Pd₀.₇₅Pt₀.₂₅Ge (space group Pnma), random solid solution
functional: DFT (r2SCAN)
enthalpy of mixing: -8.3 meV per atom
interaction parameter Ω: -0.088 eV per shared site
density: 10.3 g/cm3
V/V_Vegard − 1: 0.1 %

Co0.5Rh1.5MnAl (space group Fm-3m), random alloy
functional: DFT (r2SCAN)
enthalpy of mixing: 11.2 meV per atom
interaction parameter Ω: 0.119 eV per shared site
net spin magnetic moment per atom: 1.11 μB/atom
density: 8.41 g/cm3
V/V_Vegard − 1: 0.9 %

V₀.₂₅Cr₀.₇₅B (space group Cmcm), random solid solution
functional: DFT (r2SCAN)
enthalpy of mixing: 2.0 meV per atom
interaction parameter Ω: 0.021 eV per shared site
density: 6.17 g/cm3
V/V_Vegard − 1: -0.3 %

Gd₀.₂₅In₁.₇₅O₃ (space group Ia3̄), random solid solution
functional: DFT (r2SCAN)
enthalpy of mixing: 21.0 meV per atom
interaction parameter Ω: 0.480 eV per shared site
net spin magnetic moment per atom: 0.00 μB/atom
density: 7.13 g/cm3
V/V_Vegard − 1: 0.2 %

AgGa0.1In0.9O2 (space group R-3m), random alloy
functional: DFT (r2SCAN)
enthalpy of mixing: 7.1 meV per atom
interaction parameter Ω: 0.315 eV per shared site
density: 7.19 g/cm3
V/V_Vegard − 1: -0.1 %

ZrSi₀.₂₅Ge₀.₇₅O₄ (space group I4₁/a), random solid solution
functional: DFT (r2SCAN)
enthalpy of mixing: 3.0 meV per atom
interaction parameter Ω: 0.096 eV per shared site
density: 5.81 g/cm3
V/V_Vegard − 1: 0.0 %

Bi1.267Sb0.733Te3 (space group R-3m), random alloy
functional: r²SCAN+rVV10
enthalpy of mixing: 1.3 meV per atom
interaction parameter Ω: 0.014 eV per shared site
density: 7.14 g/cm3
V/V_Vegard − 1: 0.0 %

CdGe0.75Si0.25As2 (space group I-42d), random alloy
functional: r²SCAN+rVV10
enthalpy of mixing: 0.6 meV per atom
interaction parameter Ω: 0.013 eV per shared site
density: 5.46 g/cm3
V/V_Vegard − 1: 0.0 %